DFT results

HSE06 on r²SCAN+rVV10 geometries gives Nd replacing Al at the 180° (10-10) DW in wurtzite-phase AlN (IDB* zigzag inversion boundary, net charge 0 on the defect, defect density on the wall 1 per 93 Å²) (remark: not checked against measurements) an E_bind (defect–wall, positive when attractive) of 0.041 eV and a magnitude of the energy change of the defect from one domain to the other of 0.000 eV.

r²SCAN+rVV10 predicts that W in place of Hf at the 180° domain wall on (010) in polar orthorhombic (Pca21) Hf0.5Zr0.5O2 (with the tetragonal pattern kept and the polar layers in register, cations ordered in planes that alternate along c, charge +2, defect at (0, 0, 0) of the non-polar parent's cell, one defect per 53 Å² of wall) (remark: not checked against measurements; the wall slides freely from some places; uncorrected for its images' field, which can attract the wall) has an E_bind (defect–wall, positive when attractive) of 0.625 eV.

LDA on r²SCAN+rVV10 geometries predicts that Sc substituting for Hf at the 180° domain wall on (010) in ferroelectric orthorhombic (Pca2_1) Hf0.5Zr0.5O2 (tetragonal pattern continued through the wall, zero offset of the polar layers, cation order of alternating c planes, one defect (q = -1) per 53 Å² of wall, located at (0, 0, 0) in the cell of the nonpolar parent) (remark: not checked against measurements; uncorrected for its images' field, which can attract the wall) has an E_bind (defect–wall, positive when attractive) of 0.001 eV and a magnitude of the energy change of the defect from one domain to the other of 0.001 eV.

r²SCAN on r²SCAN+rVV10 geometries predicts that Al substituting for Hf paired with an O vacancy at the 180° domain wall on (010) in polar orthorhombic (Pca2₁) HfO2 (for a complex in the +1 charge state at (0, 0, 0) and (0.25, -0.25, 0.25) of the nonpolar parent cell, 3-fold oxygen site, one complex per 53 Å² of Pbca-like wall, tetragonal distortion inverted, polar layers in registry) (remark: not checked against measurements; uncorrected for its images' field, which can attract the wall) has an E_bind (defect–wall, positive when attractive) of -0.003 eV and a magnitude of the energy change of the defect from one domain to the other of 0.342 eV.

HSE06 on r²SCAN+rVV10 geometries predicts that tetragonal PbTiO3:In (In_Ti at a head-to-tail 90° DW, wall plane (101)) (-1 charge state, defect on the (0.5, 0.5, 0.5) site of the nonpolar parent phase's unit cell, one defect for every 89 Å² of wall) (remark: not checked against measurements; the periodic cell distorts the wall's potential step; uncorrected for its images' field, which can attract the wall) has an E_bind (defect–wall, positive when attractive) of 0.136 eV and a magnitude of the energy change of the defect from one domain to the other of 0.002 eV.

r²SCAN on r²SCAN+rVV10 geometries gives Sc substituting for Al paired with O substituting for N at the 180° domain wall on (11-20) in wurtzite AlN (armchair IDB, pair at (0.333, 0.667, 0) and (0.333, 0.667, -0.5) of nonpolar parent cell, total charge +1, DW area 107 Å²/pair) (remark: not checked against measurements; uncorrected for its images' field, which can attract the wall) an E_bind (defect–wall, positive when attractive) of 0.062 eV and a magnitude of the energy change of the defect from one domain to the other of 0.298 eV.

r²SCAN+rVV10 predicts that tetragonal PbTiO3 with N replacing O at the 180° domain wall on (100) (epitaxially strained to SrTiO3 (a and b fixed), charge state q = -1, defect at fractional coordinates (0.5, 0, 0.5) of the non-polar parent cell, one defect per 65 Å² of wall) (remark: not checked against measurements; uncorrected for its images' field, which can attract the wall) has an E_bind (defect–wall, positive when attractive) of 0.043 eV and a magnitude of the energy change of the defect from one domain to the other of 0.001 eV.

LDA on r²SCAN+rVV10 geometries predicts that Y substituting for Hf at the 180° domain wall on (110) in ferroelectric orthorhombic (Pca2_1) Hf0.5Zr0.5O2 (with the tetragonal pattern reversed and the polar layers in register, cations ordered in planes that alternate along c, charge -1, defect at (0, 0, 0) of the non-polar parent's cell, one defect per 74 Å² of wall) (remark: not checked against measurements; uncorrected for its images' field, which can attract the wall) has an E_bind (defect–wall, positive when attractive) of 0.039 eV and a magnitude of the energy change of the defect from one domain to the other of 0.001 eV.

LDA on r²SCAN+rVV10 geometries gives V_N at a (21-30) 180° domain wall in wurtzite AlN (IDB* kinked at intervals of 2½ cells, wall step carried by those kinks, +2% equibiaxial strain normal to P, charge +1, areal defect density on the wall of 1 per 82 Å²) (remark: not checked against measurements; uncorrected for its images' field, which can attract the wall) an E_bind (defect–wall, positive when attractive) of 0.179 eV and a magnitude of the energy change of the defect from one domain to the other of 0.000 eV.

r²SCAN+rVV10 gives Nb in place of Ti at the head-to-tail 90° domain wall on (101) in tetragonal PbTiO3 (charge +1, defect at (0.5, 0.5, 0.5) of the non-polar parent's cell, one defect per 89 Å² of wall) (remark: not checked against measurements; the periodic cell distorts the wall's potential step; uncorrected for its images' field, which can attract the wall) an E_bind (defect–wall, positive when attractive) of 0.072 eV and a magnitude of the energy change of the defect from one domain to the other of 0.003 eV.

PBEsol on r²SCAN+rVV10 geometries predicts that Al_Zn at the 180° domain wall parallel to (11-20) in hexagonal wurtzite ZnO (armchair IDB, q = +1, 116 Å² of boundary per defect) (remark: not checked against measurements; uncorrected for its images' field, which can attract the wall) has an E_bind (defect–wall, positive when attractive) of 0.049 eV and a magnitude of the energy change of the defect from one domain to the other of 0.000 eV.

r²SCAN on r²SCAN+rVV10 geometries predicts that K in place of Pb at the 180° domain wall on (100) in tetragonal PbTiO3 (with a and b clamped to SrTiO3, charge -1, defect at (0, 0, 0) of the non-polar parent's cell, one defect per 65 Å² of wall) (remark: not checked against measurements; uncorrected for its images' field, which can attract the wall) has an E_bind (defect–wall, positive when attractive) of 0.178 eV and a magnitude of the energy change of the defect from one domain to the other of 0.000 eV.